Pb<sub>3</sub>SSe<sub>2</sub>SnTe (space group Pmm2) by r2SCAN meta-GGA (remark: doubtful: the cell and its end members may not have kept one structure) -> energy of mixing ΔE<sub>mix</sub> (reference states: Pb<sub>4</sub>SSe<sub>2</sub>Te and Sn<sub>4</sub>SSe<sub>2</sub>Te, both in space group Pmm2) 0.266 meV/atom
Sn3PbSSe2Te (space group Pmm2) by PET-OMat-S (machine-learned potential) (remark: doubtful: the cell and its end members may not have kept one structure) -> energy of mixing ΔE<sub>mix</sub> (reference states: Pb<sub>4</sub>SSe<sub>2</sub>Te and Sn<sub>4</sub>SSe<sub>2</sub>Te, both in space group Pmm2) -1.014 meV/atom
Sn2Pb2SSe2Te (space group Pmm2) by HSE06 hybrid DFT (remark: doubtful: the cell and its end members may not have kept one structure) -> energy of mixing ΔE<sub>mix</sub> (reference states: Pb<sub>4</sub>SSe<sub>2</sub>Te and Sn<sub>4</sub>SSe<sub>2</sub>Te, both in space group Pmm2) 2.797 meV/atom